First-principles data

Task: estimate the r²SCAN+rVV10 result for MnPt(110) on top of PaN(111).
Answer: work of interfacial separation 3.82 J/m^2, d_min (film–substrate) 2.75 angstrom and contact potential difference Φ(MnPt) − Φ(PaN) 1.35 eV

Q: What does r²SCAN+rVV10 give for CaSb2O6(10-11) on top of TlI(010)?
A: The work of interfacial separation is 0.43 J/m^2, the d_min (film–substrate) is 2.69 angstrom and the interfacial dipole shift is 0.69 eV.

Task: estimate the r²SCAN+rVV10 with HSE06 band edges result for the LiZnN(110)/AlF3(10-14) interface.
Answer: valence band offset ΔEv (positive if lower in AlF3) 5.30 eV and conduction band offset ΔEc (positive if lower in AlF3) -3.55 eV

Q: What does r²SCAN+rVV10 with HSE06 band edges give for Immm Na2PtO2(010) on Pm-3m RbCaF3(100)?
A: The valence band offset ΔEv (positive if lower in RbCaF3) is 4.34 eV and the conduction band offset ΔEc (positive if lower in RbCaF3) is -1.18 eV.

Q: What does r²SCAN+rVV10 give for the phosphorene/HfS2 vdW heterojunction?
A: The interface binding energy is 16.44 meV Å⁻², the separation between the two sheets is 3.409 angstrom and the dipole-induced potential step at the interface is -0.083 eV.

Q: What does r²SCAN+rVV10 with HSE06 band edges give for Fm-3m PtSn2(111) on F-43m GaAs(111)B (remark: this method failed a lab check: a barrier's change between two metals on one substrate)?
A: The n-type SBH is 0.97 eV and the p-type SBH is 0.34 eV.

Task: estimate the r²SCAN+rVV10 result for Sr(001)/W-terminated WC(0001).
Answer: work of separation (WoS) 1.81 J/m^2, work of adhesion (limited to the metal's work of cohesion) 0.84 J/m^2, equilibrium wetting angle θeq 0 deg and separation between the metal and substrate slabs 2.98 angstrom

Task: estimate the r²SCAN result for the WC/β-Ga2O3(-201) contact.
Answer: interfacial energy per unit area (γ_int) 0.45 J/m^2

Task: estimate the r²SCAN+rVV10 result for fcc Co(110) on top of ZrSi2(010).
Answer: work of interfacial separation 4.71 J/m^2, d_min (film–substrate) 2.17 angstrom and contact potential difference Φ(Co) − Φ(ZrSi2) -0.89 eV

Task: estimate the HSE06 + SOC result for an Al0.75In0.25As/Al0.375Ga0.625As0.8125Sb0.1875 heterostructure on Al0.75In0.25As(001).
Answer: conduction band offset ΔEc (positive if lower in Al0.75In0.25As) -0.096 eV, valence band offset ΔEv (positive if lower in Al0.375Ga0.625As0.8125Sb0.1875) -0.425 eV, calculated band gap of Al0.75In0.25As 1.929 eV and calculated band gap of Al0.375Ga0.625As0.8125Sb0.1875 1.408 eV

Task: estimate the r²SCAN+rVV10 result for Cr(110)/Sr-terminated SrHfO3(101).
Answer: separation between the metal and substrate slabs 2.57 angstrom

Task: estimate the r²SCAN+rVV10 result for tetragonal HfO2(001) on top of KH(100).
Answer: work of interfacial separation 0.81 J/m^2, d_min (film–substrate) 2.07 angstrom and interfacial dipole shift 3.40 eV